First-principles data

DFT (r2SCAN) gives a S–H defect pair (S$_{O}$–H$_{i}$) in α-quartz silicon(IV) oxide (net spin 1 μB at charge 0 and 0 μB at charge -1, in a metastable form at charge 0) (remark: one charge is never the lowest (negative U); from an extrapolated curve; such barriers missed their lab check, and real ones can be far lower) a classical capture barrier from the configuration-coordinate curves (hole capture at charge -1) of 1.28 eV.
DFT (r2SCAN) predicts that an O atom (bonded to 1 Ga and 2 Zn at 1.85 to 2.02 Å) in amorphous Ga-Zn oxide (Ga:Zn = 1:1) (defect-free, quenched sample 5) (remark: such values missed their lab check; a learned potential made the glass) has a quadrupole coupling C_Q of ¹⁷O of 2.80 MHz and a field-gradient asymmetry η of 0.55.
DFT (r2SCAN) predicts that Hf-doped wurtzite AlN with Hf on 6.25% of cation sites and charge-compensating vacancies on 2.08% of cation sites ((0001) film at -2% biaxial strain, one quasi-random Al44Hf3N48 cell, uniform polarization reversal through the layered hexagonal structure) (remark: not checked against measurements) has a switching barrier of 501.4 meV per formula unit, an energy of the reversed state relative to the start, with the dopants left in place of 3.3 meV per formula unit and a spontaneous polarization (half the charge switched along c) of 137.8 μC/cm².
rev-vdW-DF2 gives N2H4 adsorbed on Mo(321) precovered with 7.2 Cl per nm² (1.11 nm² cell) a net Bader charge on the adsorbate of 0.12 e, a work function change on adsorption of -0.37 eV and a highest harmonic wavenumber of the adsorbate of 3340 cm-1.
rev-vdW-DF2 predicts that an ordered monolayer of the sulfonic acid C12H26O3S (R-SO3H → RSO3* + ½ H2, R = dodecyl) on unmodified platinum (111) (remark: not checked against measurements; a small difference, which magnifies errors; at one density or more, includes a rearrangement of the surface) has a reaction energy per added molecule (on going from 3.75 to 4.28 per nm², negative if favourable) of -0.8 eV and a reaction energy per added molecule (on going from 4.28 to 5.00 per nm², negative if favourable) of -1.1 eV.
BEEF-vdW on rev-vdW-DF2 geometries gives an ordered monolayer of the thiol C10H5F17S (R-SH → RS* + ½ H2, R = 1H,1H,2H,2H-perfluorodecyl) on unmodified copper (110) (3.19 molecules per nm², 2 per cell) (remark: not checked against measurements; without the metal adatoms that real thiolates bind; a thicker slab binds a little more weakly) a reaction energy per molecule (from the uncoated surface and the gas, negative if favourable) of -1.97 eV.
DFT (r2SCAN) predicts that an O atom (bonded to 3 In; 3.97 Å from the defect) at interstitial H (charge +1; as a hydroxyl; nearest metals Zn at 2.4 Å, In at 2.6 Å, In at 2.7 Å, In at 3.0 Å and In at 3.1 Å) in amorphous ternary oxide containing indium and zinc in a mole ratio of 5 to 1 (remark: such values missed their lab check; a learned potential made the glass) has a quadrupole coupling C_Q of ¹⁷O of -5.02 MHz and a field-gradient asymmetry η of 0.82.
ωB97M-V//ωB97X-D3(BJ) gives the gas-phase dissociation SnCl3(hfac)⁻ → SnCl3⁻ + hfac (hfac: hexafluoroacetylacetonato) (remark: not checked against measurements) a dissociation energy at 0 K of 1.81 eV.
hybrid DFT (HSE06) gives interstitial As in zinc-blende ZnS in F-43m (with the pure elements as reservoirs) (remark: a lower state may be missing; not checked against measurements) a formation energy with Fermi level in mid gap of 4.37 eV, a most stable charge with Fermi level in mid gap of 1 e, a formation energy with Fermi level at valence band top (charge +1) of 2.68 eV, a formation energy with Fermi level at valence band top (charge 0) of 4.51 eV and a formation energy with Fermi level at valence band top (charge -1) of 6.64 eV.
rev-vdW-DF2 predicts that Al(C2H5)2Cl adsorbed on Al-terminated D023-ZrAl3(110) (remark: some starts fell apart, so it may be short-lived) has a Al-Cl bond length within the adsorbate of 2.44 Å.
ωB97M-V/SMD//B3LYP-D4 gives the second intermediate in the aqueous cleavage of the Si-H bond of SiF3-H by NH2O⁻ (3 further explicit waters, etchant at 1 mol/L, associative path; at this point: adduct) a Si-H Wiberg bond order (bond to the leaving group) of 0.75, an intrinsic atomic orbital charge on the central Si of 1.72 e and an intrinsic atomic orbital charge on the leaving H of -0.32 e.
r2SCAN+rVV10 predicts that Mg-doped monoclinic HfO$_2$ (P21/c) with Mg on 6.25% of cation sites and charge-compensating vacancies on 3.12% of O sites (clamped to the polar phase's (001) plane at -2% biaxial strain, in its own lowest orientation, one quasi-random Hf30Mg2O62 cell) (remark: not checked against measurements) has an energy relative to the polar Pca21 film of -36.6 meV per formula unit.
DFT (r2SCAN) gives cubic ZnS (F-43m) with Al on 6.25% of the Zn sites (1.6×10²¹ cm⁻³) (periodic array of neutral dopants, at the undoped r2SCAN lattice, no spin-orbit coupling) (remark: the same calculation in HSE06 missed its lab check) a computed change in the band gap on doping (between the host-like band edges) of 0.037 eV.
DFT (r2SCAN) predicts that Ge DB with Ge_2O backbonding near the SiO$_2$/Ge(001) interface (0.6 Å into the Ge from interface 1, total charge 0, reaction: Ge• + NH3 → Ge-NH2 + H) (remark: one path at one site in one model; the bonds that change differ from those named; the released atom ends up bonded, not free; not checked against measurements) has a reverse barrier of 0.37 eV.
hybrid DFT (HSE06) predicts that a Ni-for-Ti substitution in anatase (titanium(IV) oxide) (charge +2, spin 1, about C2 symmetry, nucleus: O with 1 Ni at 1.84 Å and 2 Ti at 1.98 to 1.99 Å, 2.59 Å from the atom with the most spin, mean of 2 alike) (remark: a lower, rearranged state exists) has an isotropic ¹⁷O hyperfine coupling a of -0.60 MHz, an axial ¹⁷O hyperfine coupling b (A∥ = a + 2b) of -3.18 MHz, a quadrupole coupling eQVzz/h of ¹⁷O of -7.96 MHz, a field-gradient asymmetry η of 0.17, a net spin on the atom (in its Voronoi cell) of 0.007 electrons and a net p spin on the atom (in its PAW sphere) of 0.008 electrons.
r2SCAN on r2SCAN+rVV10 geometries gives a free-standing (101) film of 6 cation layers cut from anatase (I41/amd) TiO2 (2×1 cell, bare, doped with 1 Be for Ti and 1 O vacancy per 39 Å² cell, dopants in the second cation layer) (remark: the same calculation in r2SCAN+rVV10 missed its lab check) a segregation energy from the film's middle (negative if favorable) of -0.173 eV per Be.
B2GP-PLYP-D3(BJ)//ωB97X-D3(BJ) predicts that the gas-phase ion-pair formation e⁻ + SbCl2(OSiMe3) → SbCl(OSiMe3)⁺ + Cl⁻ + e⁻ (remark: not checked against measurements) has a thermochemical threshold energy at 0 K of 7.36 eV.
r2SCAN+rVV10 predicts that (001)-oriented polar orthorhombic Hf$_{0.5}$Zr$_{0.5}$O$_2$ (space group Pca2_1) between short-circuited (110)-oriented molybdenum electrodes (8 cation planes thick, ordered alloy, bcc Mo strained to fit the film, abrupt single-domain model, polarization counted from cubic fluorite, polarized from bottom to top, with one added H atom between cation planes 4 and 5 from the bottom, one per 79 Å², neutral cell, planes counted from the interface that the polarization points away from) (remark: not checked against measurements) has a density of states at the Fermi level in cation plane 7 of 0.0099 per eV per cation and a density of states at the Fermi level in cation plane 8 of 0.17 per eV per cation.
r2SCAN+rVV10 gives the reaction Al-O + NH3 → Al-NH2 + H-O of one molecule with one Al-O bond in a-LaAlO$_3$ (mean over 3 typical bonds) (remark: this method missed its lab check on reaction energies; a learned potential made the glass; the search is unsure in glasses with a metal; at some sites the attacked bond doesn't fully break; at some sites the search may have missed a lower form; at some sites it includes a lasting rearrangement of the glass) a reaction energy (from the free gas and the empty glass, negative if favourable) of 1.46 eV.
transition-state theory on ωB97M-V//r2SCAN+rVV10 predicts that the ligand transfer Cl* + HCOOH → HCOO* + HCl, which hands HCOO to a top La atom (originally bonded to 8 Cl) on LaCl$_3$ surface with (10-10) orientation (1.96 nm² cell) (remark: r2SCAN+rVV10 missed its lab check on barriers) has a log10 of the rate of crossing the barrier in s⁻¹ (from the gas at 1 Torr, per free site, 250 °C) of -1.6, a log10 of the rate of crossing the barrier in s⁻¹ (from the gas at 1 Torr, per free site, 350 °C) of -1.2, a log10 of the rate constant of crossing the barrier in s⁻¹ (from the adsorbed state, 150 °C) of -3.7, a log10 of the rate constant of crossing the barrier in s⁻¹ (from the adsorbed state, 250 °C) of -0.6 and a log10 of the rate constant of crossing the barrier in s⁻¹ (from the adsorbed state, 350 °C) of 1.5.
DFT (r2SCAN) predicts that cleavage on the (110) plane of VC in Fm-3m (cut between atomic planes 1.47 Å apart, with V and C outermost on both sides) (remark: not checked against measurements; r2SCAN probably overstates the clean faces' magnetism; the slab has begun to turn into another phase) has a relaxed work of separation (both faces together, in the 1×1 cell) of 6.45 J/m², a rigid work of separation (both faces together, unrelaxed) of 7.46 J/m² and a rigid work of separation per broken bond of 1.41 eV.
r2SCAN with a full core hole gives an O atom (neighbours Zn at 1.95 Å (which has 4 O), Ga at 1.97 Å (5 O), In at 2.07 Å (5 O)) in amorphous In-Ga-Zn oxide (In:Ga:Zn = 4:2:3) (defect-free, quenched sample 6, 1 eV broadening, energy scale calibrated to ZnO's measured peak) (remark: such values missed their lab check; a learned potential made the glass) an onset of the O K-edge absorption (where the cross-section reaches 0.25 Mb) of 531.52 eV, a centroid of the O K-edge absorption (over 528 to 548 eV) of 538.51 eV, a peak energy of the O K-edge absorption (1st of 4 peaks) of 535.4 eV, a peak energy of the O K-edge absorption (2nd of 4 peaks) of 538.0 eV, a peak energy of the O K-edge absorption (3rd of 4 peaks) of 540.4 eV and a peak energy of the O K-edge absorption (4th of 4 peaks) of 546.6 eV.
PBEsol on r2SCAN geometries predicts that vacancy-mediated Sc diffusion in trigonal tungsten hemicarbide (W$_2$C) in No. 162 (on W's site, paired with a vacancy of W, rich limits set by the pure elements or spontaneous vacancies, ignoring other compounds) (remark: the same calculation in r2SCAN missed its lab check; diffusion in real samples may be far faster) has an activation energy of diffusion with equilibrium vacancies (W-rich) of 5.08 eV and an activation energy of diffusion with equilibrium vacancies (C-rich) of 4.97 eV.
LAK ΔSCF on r2SCAN geometries gives a Ga atom (with a share of the trapped electrons; neighbours O at 1.85, 1.93 and 2.03 Å; nearest metal Ga at 2.54 Å; 1.59 Å from the defect) at an O vacancy with one H 2.2 Å away (charge -1; as H on metal; the missing O was bonded to 2 Ga and 1 Zn; the metals nearest to the vacant site are Ga at 1.6 Å, Ga at 1.6 Å, Zn at 2.1 Å, Ga at 3.2 Å and Zn at 3.4 Å) in a-InGaZnO$_4$ (cooling rate 3 K/ps) (remark: not checked against measurements; a learned potential made the glass; metals trap two of the electrons, and in HSE06 such forms are almost never as stable as charge +1; without the cell's charged background, about 0.2 eV higher per unit of positive charge) a core-level Ga 2p binding-energy shift (relative to its element's mean in the defect-free film) of -0.20 eV.